{"formula": "monoclinic CuP15", "sg": "P21/c, No. 14", "xc": "r2SCAN meta-GGA", "shear modulus of elasticity [GPa]": 16, "Young's modulus [GPa]": 39}
{"formula": "tetragonal Ga2PSb", "sg": "I-42d, No. 122", "xc": "r2SCAN+rVV10", "shear modulus of elasticity [GPa]": 45, "Young's modulus [GPa]": 111}